Simulation summary

When LaAgIn6 [P4/mmm] is calculated with DFT (r2SCAN), the CIE 1976 lightness is 84, the CIELAB a* (+ red, − green) is -1, the yellowness (b*) is -3 and the C*_ab is 3.

We ran DFT (r2SCAN) on Ba₂InSn₃ [Fmmm] and found that its CIE 1976 lightness is 73, its CIELAB a* (+ red, − green) is 2, its yellowness (b*) is 3 and its C*_ab is 4.

We ran DFT (r2SCAN) on Sr₂NiSn₈ [P4/mmm] and found that its CIE 1976 lightness is 90, its CIELAB a* (+ red, − green) is 0.00, its yellowness (b*) is 3 and its C*_ab is 3.

We ran DFT (r2SCAN) on CaPtBi [P6₃mc] and found that its CIE 1976 lightness is 68, its CIELAB a* (+ red, − green) is 0.00, its yellowness (b*) is -8 and its C*_ab is 8.

We ran DFT (r2SCAN) on ScPt₃Zn₂ [P-3m1] and found that its CIE 1976 lightness is 79, its CIELAB a* (+ red, − green) is 4, its yellowness (b*) is 14 and its C*_ab is 15.

We ran DFT (r2SCAN) on Y₂Ni₃CuAs₄ [P-4m2] and found that its CIE 1976 lightness is 76, its CIELAB a* (+ red, − green) is -2, its yellowness (b*) is 1 and its C*_ab is 2.

We ran DFT (r2SCAN) on CmIr₃P [I4mm] and found that its CIE 1976 lightness is 78, its CIELAB a* (+ red, − green) is 1, its yellowness (b*) is 2 and its C*_ab is 2.

When Sr₂Au₃In₆ [P-62m] is calculated with DFT (r2SCAN), the CIE 1976 lightness is 81, the CIELAB a* (+ red, − green) is 0.00, the yellowness (b*) is 1 and the C*_ab is 1.

We ran DFT (r2SCAN) on SrY4Pd5 [P4/mmm] and found that its CIE 1976 lightness is 77, its CIELAB a* (+ red, − green) is 3, its yellowness (b*) is 18 and its C*_ab is 19.

When ScPd₅ [P-62m] is calculated with DFT (r2SCAN), the CIE 1976 lightness is 82, the CIELAB a* (+ red, − green) is -1, the yellowness (b*) is 6 and the C*_ab is 6.

When Sc₂InO [Cmcm] is calculated with DFT (r2SCAN), the CIE 1976 lightness is 75, the CIELAB a* (+ red, − green) is 0.00, the yellowness (b*) is 3 and the C*_ab is 3.

When HfTe [I4₁md] is calculated with DFT (r2SCAN), the CIE 1976 lightness is 72, the CIELAB a* (+ red, − green) is 3, the yellowness (b*) is 1 and the C*_ab is 3.